compound  system  functional  remark  result
w-aluminum nitride  Be atom occupying an Al lattice site, -1 charge state, excluding phonon scattering by free carriers, isotropic average  r²SCAN + T-matrix and Boltzmann transport  this method missed its lab check on dopants that give free carriers; the defect's scattering is probably a little low  k$_{L}$ (300 K, defect conc. 1e17 cm⁻³) 344 W m⁻¹ K⁻¹; lattice thermal conductivity κ$_{L}$ (300 K, 1e18 defects/cm³) 343 W m⁻¹ K⁻¹; phonon thermal conductivity at 300 K and a defect density of 1 × 10¹⁹ cm⁻³ 332 W m⁻¹ K⁻¹; phononic thermal conductivity at 300 K with 1 × 10²⁰ defects per cubic centimeter 262 W m⁻¹ K⁻¹; lattice thermal conductivity at 300 K for a defect concentration of 1 × 10²¹ cm⁻³ 130 W m⁻¹ K⁻¹
AlH2(CH3CH(CH3)O) adsorbed on Al-terminated γ-TiAl(110)  -  detailed balance with unit sticking on rev-vdW-DF2  this method missed its lab check on binding energies; some starts fell apart, so it may be short-lived  common logarithm of the desorption rate coefficient k$_{des}$ in s⁻¹ at 200 °C -6.0; common logarithm of the desorption rate coefficient k$_{des}$ in s⁻¹ at 300 °C -1.8; common logarithm of the desorption rate coefficient k$_{des}$ in s⁻¹ at 400 °C 1.1